* monoclinic HfO2 [P21/c], C on O's site next to W on Hf's site: HSE06 (remark: the host may rearrange around C_O–W_Hf(+8); C_O–W_Hf(+8) may not be converged; C_O–W_Hf can rearrange into a lower defect) net magnetic moment of the defect with charge +8 0 μB